Computed values

Q: What does rev-vdW-DF2 on r2SCAN+rVV10 geometries give for the reaction Al-O + HCl → Al-Cl + H-O of one molecule with one Al-O bond in Al2SiO5 with an amorphous structure (single 1.92 Å bond picked for low TS energy, attacked Al 5-fold coordinated by O, leaving O 3-fold coordinated by Al with its other bonds at 124° and 127° to this one) (remark: barely checked against measurements; a learned potential made the glass; probably about 0.2 eV too low, to judge by coupled cluster on molecules; the search is unsure in glasses with a metal)?
A: The reaction barrier measured from the free molecule and the empty glass is -0.20 eV and the barrier to reaction from the molecule's energetically most favourable state beside the bond is 0.37 eV.

Q: What does r2SCAN on r2SCAN+rVV10 geometries give for the reaction Sn-O + H2O → Sn-OH + H-O of one molecule with one Sn-O bond in amorphous SnO2 (at one 2.05 Å bond picked as typical, with the attacked Sn bonded to 6 O, and the leaving O to 3 Sn at angles of 102° and 130° to the bond) (remark: barely checked against measurements; a learned potential made the glass; other bonds change too; probably about 0.2 eV too low, to judge by coupled cluster on molecules; the search is unsure in glasses with a metal; the attacked bond doesn't fully break; includes a lasting rearrangement of the glass)?
A: The reaction barrier measured from the free molecule and the empty glass is 1.67 eV.

Task: estimate the HSE06-D3(BJ)//r2SCAN+rVV10 result for the etch step (*O)Si(OH)3 + H2O(g) + NH3(g) → *OH + NH3(g) + Si(OH)4(g) (H2O breaking the last Si-O back bond, with NH3 as the proton's relay; once the site has reacted with 2 H2O) on hydroxylated (101) face of α-cristobalite (SiO2) bearing 4.9 Q³ silanols per nm² (1.63 nm² supercell) (remark: r2SCAN+rVV10 missed its lab check on barriers).
Answer: ETS (relative to separated reactants) -0.05 eV

Q: What does r2SCAN+rVV10 give for the etch step (*Si)SiCl3 + Br(g) → *Si• + SiBrCl3(g) (Br• breaking the last Si-Si back bond; once the site has reacted with 2 Cl2) on Si(100)-(2×1) slab fully Cl-capped at the dimers, one Cl per dimer atom (surface unit cell of 1.18 nm²) (remark: this method missed its lab check on barriers; a lower path may exist; includes the strain of a crowded layer; semilocal DFT tends to lower or remove radicals' barriers; without the halogen atom's spin-orbit coupling)?
A: The ETS relative to the separated reactants is 0.27 eV.

Q: What does rev-vdW-DF2 on r2SCAN+rVV10 geometries give for the reaction Si-H + NH3 → Si-NH2 + H2 of one molecule with one Si-H bond in hydrogenated amorphous silicon, with 10% H (modelled as H12Si108) (at one 1.5 Å bond picked as typical, with the attacked Si bonded to H at 1.50, Si at 2.33, Si at 2.35 and Si at 2.48 Å, and the leaving H to 1 Si) (remark: barely checked against measurements; a learned potential made the glass; some cells of the glass have a lower form; probably about 0.2 eV too low, to judge by coupled cluster on molecules; the highest of 2 saddles)?
A: The reaction barrier measured from the free molecule and the empty glass is 1.10 eV.

Q: What does rev-vdW-DF2 on r2SCAN+rVV10 geometries give for the reaction Si-O + HBr → Si-Br + H-O of one molecule with one Si-O bond in amorphous SiOC (9 at.% C, no H, modeled as Si42C10O64) (one typical bond, r = 1.63 Å, θ(Si–O–Si) = 134°, nearest neighbors of attacked Si: 4 O, of leaving O: 2 Si) (remark: barely checked against measurements; the glass is a bond-switching model; probably about 0.2 eV too low, to judge by coupled cluster on molecules; the attacked bond doesn't fully break)?
A: The reaction barrier measured from the free molecule and the empty glass is 1.90 eV and the barrier to reaction from the molecule's energetically most favourable state beside the bond is 2.27 eV.

Q: What does r2SCAN+rVV10 give for the reaction Si-C + HBr → Si-Br + H-C of one molecule with one Si-C bond in amorphous SiOCN with 11% H (modelled as Si40O40N18C10H14) (at one 1.98 Å bond picked for a low transition state and for a low product, with the attacked Si bonded to 2 O, 1 N and 1 C, and the leaving C to 2 H and 2 Si at angles of 97°, 109° and 140° to the bond) (remark: barely checked against measurements; the glass is a bond-switching model; probably about 0.2 eV too low, to judge by coupled cluster on molecules)?
A: The reaction barrier measured from the free molecule and the empty glass is 0.48 eV and the barrier to reaction from the molecule's energetically most favourable state beside the bond is 1.08 eV.